Simulation summary

When a Ge dopant on a Nb site in hexagonal NbN (P$\bar{6}$m2, No. 187) (chemical-potential range limited by precipitation of the pure elements or by vacancies forming spontaneously, without other compounds as competing phases) is calculated with PBEsol on r2SCAN geometries (remark: not checked against measurements), the dissolution energy of Ge from bulk Ge (Nb-rich) is 4.37 eV and the dissolution energy of Ge from bulk Ge (N-rich) is 1.71 eV.
When an Ir dopant on an Al site in tetragonal Ru$_2$Al$_3$ (I4/mmm, No. 139) (most stable of the symmetry-inequivalent sites) is calculated with optB86b-vdW on r2SCAN geometries (remark: not checked against measurements), the solution energy of Ir relative to bulk Ir and bulk Al is 1.92 eV.
We ran PBEsol on r2SCAN geometries on Ag in an interstitial position in tetragonal Ta (P4$_2$/mnm, No. 136) (remark: not checked against measurements) and found that its solution energy of Ag relative to bulk Ag is 4.24 eV.
We ran rev-vdW-DF2 on r2SCAN+rVV10 geometries on one Kr atom in a-MgAl$_2$O$_4$ (most favorable site in one cell, center to nearest glass atom 0.26 Å before insertion, shortest contact after insertion 2.60 Å for Kr–Mg) (remark: not checked against measurements; a learned potential made the glass; bonds of the glass change) and found that its solution energy (relative to the free gas, negative if bound) is 3.07 eV.